Q: What does PET-OMat-S (machine-learned potential) give for the (0001) surface of FeCo2 [P-3m1, no. 164] (film thickness 6.2 Å)?
A: The surface energy is 2.14 J/m².

Q: What does PET-MAD-S 1.6 (machine-learned potential) give for the (11-20) surface of In5PAs2Sb2 [R3m, no. 160] (film thickness 4.5 Å)?
A: The surface energy is 0.44 J/m².

Task: estimate the PBEsol result for the (010) surface of Ga3PSb2 [Imm2, no. 44] (film thickness 12.7 Å) (remark: doubtful: it includes the strain energy of another functional's geometry).
Answer: surface energy 0.56 J/m²

Task: estimate the PET-OMat-S (machine-learned potential) result for the (100) surface of ThNi [Pnma] (13.9 Å film).
Answer: surface energy 1.39 J/m²